Crystal, Symmetry, System, Theory, Remark, Result
Ru4Co, Immm, -, PET-OMat-S (machine-learned potential), -, Voigt–Reuss–Hill shear modulus 153.8 GPa; modulus of elasticity (Hill average) 385.7 GPa; Poisson's ratio (Hill) 0.254; longitudinal acoustic velocity (polycrystalline average) 6.330 km s⁻¹; transverse elastic wave velocity in the polycrystal 3.636 km s⁻¹; θ_D from the mean sound velocity 508.4 K
YLu5Ru4Ni2, I4/mmm, at a pressure of 3 GPa, SevenNet-0 (machine-learned potential), -, volume per atom 18.1 Å³/atom
Na2LiAu3C6, R32, -, DFT-LDA, -, electron effective mass 0.26 m₀
C2H6Mg, P21/c, -, DFT-LDA, -, calculated minimum direct band gap 3.487 eV
Cd3HgSTe3, R3m, -, DFT (PBEsol), -, formation energy -0.25 eV/atom
SrHfPb2O6, P4mm, -, DFT (PBEsol), -, calculated minimum direct band gap 1.702 eV
LaSeO, Cmce, -, r2SCAN meta-GGA, -, volume per atom 21.0 Å³/atom
C6H8Cl6Cu2N4, P-1, -2.4% biaxial strain in the (001) plane, HSE06+D3(BJ), not the ground state, calculated bandgap energy 2.50 eV
Hg2CaGe, Fm-3m, -, HSE06 hybrid DFT, doubtful: the cell is unstable against strain in DFT, C11 48.72 GPa; C12 48.68 GPa; C44 13.30 GPa
MgLa2HfO6, R-3, -, vdW-DF3-opt2, -, volume per atom 13.0 Å³/atom
Na2CdGeS4, I-42m, -, HSE06 hybrid DFT, -, formation energy -0.84 eV/atom
RbCr5S8, C2/m, +0.5% biaxial strain parallel to (001), GW (G₀W₀@r2SCAN), -, calculated bandgap energy 1.77 eV